Computed values

Compound, Symmetry, System, Method, Remark, Result
ScHCl, R-3m, r²SCAN geometry, LAK, "without dispersion, so weakly bound layers or chains may lie too far apart", average Fermi velocity 2.54 ×10⁵ m/s
Nb, Im-3m, "unsupported nanowire of diameter 0.79 nm with its axis along [100], made, 9-atom repeat unit, axial transport at 300 K", PBEsol + non-self-consistent spin-orbit coupling on rescaled r²SCAN geometries, "not checked against measurements; functionals differ widely on its moments; the k-mesh may miscount a channel; run without spin, though it may be magnetic", G_ball (ΔE_F = -0.2 eV) 13.6 G₀; G_ball (ΔE_F = -0.1 eV) 13.8 G₀; G_ball (ΔE_F = +0.1 eV) 10.9 G₀; G_ball (ΔE_F = +0.2 eV) 7.71 G₀
amorphous InGaZnO4 of low density (5.24 g/cm³), -, "Ga atom (bonded to 4 O; 3.97 Å from the defect) at an O vacancy (charge 0; the missing O was bonded to 1 Ga and 2 Zn; nearest metals Ga at 1.4 Å, Zn at 1.6 Å, Zn at 2.4 Å, Zn at 3.2 Å and In at 3.5 Å)", r2SCAN, such values missed their lab check; a learned potential made the glass, gallium-71 quadrupolar coupling C_Q 24.8 MHz; asymmetry η_Q of the quadrupole coupling tensor 0.80
ion-pair production in the gas phase (e + PFBr → PBr⁺ + F⁻ + e), -, -, CCSD(T)//ωB97X-D3(BJ), not checked against measurements, 0 K thermochemical limit for the reaction 10.34 eV
"o-HfO2:Ce (Pca2₁, 12.5% of cations) with the dopants filling successive neighbouring cation planes stacked along [010]", -, "mechanically free Hf28Ce4O64 cell, single-domain switching by way of Pbcm, oxygen traversing the cation layers", HSE06 on r²SCAN+rVV10 geometries, not checked against measurements, polarisation switching barrier 193.6 meV per formula unit
dissociation of adsorbed CH3O into adsorbed CH3 and O on Co(0001), -, -, rev-vdW-DF2, -, "stretched C-O bond length in the TS geometry (bond breaking) 1.90 Å; absolute value of the transition-state imaginary frequency, frozen slab 590 cm⁻¹; net adsorbate charge at the transition state from Bader analysis -0.70 e; ZPE difference between transition state and initial state -0.11 eV"
a-InGaO (In:Ga = 1:5), -, "In atom (neighbours O at 2.06, 2.07, 2.11, 2.15 and 2.23 Å; nearest metal Ga at 3.08 Å; 3.52 Å from the defect) at an O vacancy (charge +1; the missing O was bonded to 4 Ga; nearest metals Ga at 1.9 Å, Ga at 2.2 Å, Ga at 2.3 Å, Ga at 2.4 Å and Ga at 3.5 Å)", LAK on r²SCAN geometries, not checked against measurements; a learned potential made the glass; it may ionize in a larger cell; the isotropic part lacks core polarization; this form is never the stable one in HSE06, isotropic hyperfine interaction with the indium-115 nucleus 91.0 MHz; ¹¹⁵In HFCC (smallest-magnitude principal component) 91.0 MHz; ¹¹⁵In HFCC (intermediate-magnitude principal component) 91.0 MHz; principal value of A(¹¹⁵In) with the largest magnitude 92.0 MHz
TiSi, Pnma, "unsupported 1.3-nm-thick nanosheet with (100) faces, made, 16 atomic layers, Ti termination top and bottom, bulk-truncated d_12(Ti–Si) = 0.86 Å", PBEsol on rescaled r²SCAN geometries, not checked against measurements, energy per atom relative to the bulk crystal at 0 K 0.366 eV atom⁻¹; surface excess energy based on nominal area at 0 K 2.61 J m-2
β-Ga2O3, -, "defect pair of a C substitutional on O and a Cl substitutional on O, charge -1, on the O site with 4 Ga at 1.87 to 2.07 Å and the O site with 3 Ga at 1.84 to 1.94 Å, atom: C with 4 Ga at 1.88 to 1.95 Å, part of the defect", r²SCAN ΔSCF, such values missed their lab check, "initial-state term of ΔE_B(C 1s) (reference: interstitial C, defect charge +4) -10.11 eV"
gas-phase dissociative ionization e⁻ + AlHEt2 → AlHEt + C2H5⁺ + 2 e⁻, -, -, PBE0-D3(BJ)//ωB97X-D3(BJ), not checked against measurements, 0 K thermochemical limit for the reaction 11.23 eV
gaseous TiEt3, -, -, PBE0-D3(BJ), -, permanent dipole moment 1.60 D; ε_HOMO -4.95 eV; calculated HOMO–LUMO gap 3.99 eV; vibrational zero-point energy 493.1 kJ mol⁻¹; S⦵(298 K) 478 J/(mol K); strongest IR band position (harmonic) 494 cm⁻¹
gaseous RuCp(allyl)(CO), -, name: (allyl)(carbonyl)(cyclopentadienyl)ruthenium, B2GP-PLYP-D3(BJ)//ωB97X-D3(BJ), not checked against measurements; the ion is at best metastable, adiabatic EA with rearrangement of the anion -0.22 eV; vertical detachment energy of the rearranged negative ion 1.95 eV
"Sn-doped m-ZrO2 (P21/c), 12.5 cat% Sn", -, "no applied stress, one SQS realization with cell contents Zr28Sn4O64", r²SCAN+rVV10, not checked against measurements, "energy difference from the polar Pca2_1 phase, E − E(Pca2_1) -24.3 meV per formula unit"
amorphous indium gallium zinc oxide with an atomic ratio of In:Ga:Zn = 1:3:2, -, "Ga atom (bonded to 5 O; 3.92 Å from the defect) at an O vacancy holding two H (charge 0; as two H on metals; the missing O was bonded to 2 Ga and 1 Zn; nearest metals Ga at 1.9 Å, Ga at 2.0 Å, Zn at 2.2 Å, Ga at 3.1 Å and Ga at 3.2 Å)", r2SCAN, such values missed their lab check; a learned potential made the glass, gallium-71 quadrupolar coupling C_Q 11.2 MHz; asymmetry η_Q of the quadrupole coupling tensor 0.57
cyclic CCHCHCHCHCH adsorbed on the Cu(111) surface, -, -, rev-vdW-DF2, -, "q_Bader(ads) -0.35 e; ΔWF on adsorption, 0.9 nm² per adsorbate -0.71 eV; top harmonic vibrational frequency of the adsorbed species 3098 cm⁻¹"
Ru(0001) with 1 ML of H in fcc hollow sites, -, "reaction MoO2Cl2 → MoOCl2* + O*, surface cell area 1.01 nm²", r²SCAN+rVV10, this method missed its lab check on barriers, surface reaction barrier starting from the adsorbed state 0.93 eV; E_TS − E(separated reactants) 0.45 eV